First-principles data

With DD-RSH-CAM with spin-orbit coupling, we obtain for tin(II) bromide iodide (No. 74) a calculated bandgap energy of 1.49 eV.

With r2SCAN+rVV10, we obtain for SbOF₃ (No. 2) a magnetic moment per atom of 0.00 μ_B/atom.